DFT results

Calculations on an In atom (with a share of the trapped electrons; neighbours O at 2.09, 2.11 and 2.15 Å; nearest metal In at 2.78 Å; 4.36 Å from the defect) at interstitial H (charge -1; as a hydroxyl; nearest metals Zn at 2.2 Å, In at 2.3 Å, In at 2.6 Å, In at 2.8 Å and In at 3.4 Å) in amorphous indium zinc oxide with an atomic In:Zn ratio of 5:1 with HSE06 on r2SCAN geometries (remark: such values missed their lab check, which had only other elements; a learned potential made the glass; it may ionize in a larger cell; metals trap two of the electrons, and in HSE06 such forms are almost never as stable as charge +1; the sign means little, as η is near 1) yield a quadrupole coupling C_Q of ¹¹⁵In of 218 MHz and a field-gradient asymmetry η of 0.89.
With DD-r2SCAN + one-dimensional multiphonon theory with HSE06 coupling, we obtain for a substitutional Rh impurity at the Ga site (Rh_Ga) in cubic GaAs (net spin 2 μB at charge 0 and 3 μB at charge -1) (remark: the spin is unsure; the carrier changes its orbital on the way; other routes probably dominate; such values missed their lab check badly, and real capture can be far faster) a direct multiphonon capture cross-section at 300 K (electron capture at charge 0) of 3.5e-22 cm².
With r2SCAN ΔSCF on r2SCAN+rVV10 geometries, we obtain for a surface Al atom (bonded to 3 O, and to P of the adsorbate; 0.2 Å above the adsorbate-free surface's top heavy atom) beside intact adsorbed PCl3 on Al2O3(0001) (α phase, clean surface) (coverage 0.73 per nm²) (remark: its lab check passed, but had no case like this; at best metastable, as a reacted form is lower) a core-level Al 2p3/2 binding-energy shift (relative to the substrate's own line) of -0.27 eV, an initial-state part of the Al 2p3/2 shift (relative to the substrate's own line) of -0.42 eV and a final-state (screening) part of the Al 2p3/2 shift (relative to the substrate's own line) of 0.15 eV.
With r2SCAN+rVV10 on rescaled rev-vdW-DF2 geometries, we obtain for outward transport of nitrogen atoms at the IrSi (011) facet terminated by silicon (axes b < a < c, the most weakly bound atom of an adsorbed layer of 5.1 N atoms/nm² (4 per cell), with the others left on the surface, from its most stable site up to 2.15 Å deep to that on the surface) (remark: not checked against measurements; the layer reconstructs the surface, and other reconstructions may be lower; a whole plane shifted sideways, so it may depend on the slab's size; metastable, as a structure with another adatom moved lies lower; the saddle leads to a state with another adatom moved) an overall barrier (without zero-point energy) of 1.56 eV.